cubic O3SrV (Pm-3m), (211) surface, terminated at a different atomic plane by DFT (r2SCAN) -> surface energy 1.77 J/m²
Pd6YZr (P4/mmm), (113) surface by DFT (r2SCAN) -> surface energy 1.80 J/m²
Bi2OSe2 (P4/nmm), (001) surface by r²SCAN+rVV10 -> surface energy 0.28 J/m²
B3Ru (P-6m2), (10-11) surface by DFT (r2SCAN) -> surface energy 2.18 J/m²
OTa6 (C2/c), (10-1) surface by DFT (r2SCAN) -> surface energy 2.52 J/m²
Cu3In6SiTe13Tl (P1), (10-1) surface by r²SCAN+rVV10 -> surface energy 0.41 J/m²
NiO5Ti2 (Cmcm), (100) surface by DFT (r2SCAN) -> surface energy 0.88 J/m²
ScTe3 (Cmcm), (110) surface by r²SCAN+rVV10 (remark: perhaps lowered by a distortion) -> surface energy 0.23 J/m²
chlorotrifluoromethane (R3m), (21-31) surface by r²SCAN+rVV10 -> surface energy 0.09 J/m²
Al4Fe2Ga2Ru9Ta (P-1), (2-10) surface by DFT (r2SCAN) -> surface energy 2.73 J/m²
As2Sn5Te2 (P-3m1), (0001) surface by r²SCAN+rVV10 -> surface energy 0.50 J/m²
BrFOTi (Cmcm), (010) surface by r²SCAN+rVV10 -> surface energy 0.11 J/m²
BeSiTe4Zn (I-4), (102) surface by DFT (r2SCAN) -> surface energy 0.41 J/m²
ORa3Sn (Pm-3m), (211) surface by r²SCAN+rVV10 -> surface energy 0.59 J/m²
NiTiZn2 (Fm-3m), (100) surface, spin-restricted by DFT (r2SCAN) -> surface energy 1.56 J/m²
zinc aluminum telluride (I-42m), (114) surface by DFT (r2SCAN) -> surface energy 0.41 J/m²
Li2ScSe8Zr4 (C2/m), (100) surface by DFT (r2SCAN) -> surface energy 0.47 J/m²
C3SiV4 (P6_3/mmc), (10-11) surface by DFT (r2SCAN) -> surface energy 1.99 J/m²
CoMn3Pd2 (P-3m1), (0001) surface by DFT (r2SCAN) -> surface energy 1.92 J/m²
Rb2BrCl5 (R-3m), (20-25) surface by r²SCAN+rVV10 -> surface energy 0.25 J/m²
NbO-type molybdenum mononitride, (310) surface by DFT (r2SCAN) -> surface energy 2.08 J/m²
Au9Na7S8 (C2), (10-1) surface by DFT (PBEsol) -> surface energy 0.35 J/m²
CuNi2O4 (Fd-3m), (100) surface by DFT (r2SCAN) -> surface energy 0.99 J/m²
O6W2Y (Pmc2_1), (210) surface by DFT (r2SCAN) -> surface energy 1.38 J/m²
CsSeTe2TlZr (P2_1/c), (010) surface by DFT (r2SCAN) -> surface energy 0.13 J/m²
CaSiYb (F-43m), (111) surface by r²SCAN+rVV10 -> surface energy 0.71 J/m²
Mg2NPb (Cmcm), (061) surface by DFT (r2SCAN) -> surface energy 0.64 J/m²
AsRh2 (Fm-3m), (110) surface by DFT (r2SCAN) -> surface energy 1.64 J/m²
Cu3Ge2Sb (P6_3/mmc), (10-11) surface by DFT (r2SCAN) -> surface energy 0.63 J/m²
Ga5KP6Sn (R3m), (11-26) surface by DFT (r2SCAN) (remark: may be polar) -> surface energy 0.82 J/m²
BePt4S5 (I-4m2), (103) surface by DFT (r2SCAN) (remark: may be polar) -> surface energy 1.11 J/m²
AlCaCu2 (R-3m), (0001) surface by DFT (r2SCAN) -> surface energy 0.93 J/m²